Calculated properties

PBEsol+DMFT run on ZrNi2In3 (No. 191) finished: theoretical band-gap energy = 0.00 eV
MS0 run on Hf3Fe (No. 62) finished: theoretical band-gap energy = 0.00 eV
HSE03 run on TiNbW2Al12 (No. 47), +1.5% [100] uniaxial strain finished: theoretical band-gap energy = 0.00 eV
LDA run on orthorhombic nickel germanide, (001) biaxial strain, ε = +2% finished: theoretical band-gap energy = 0.00 eV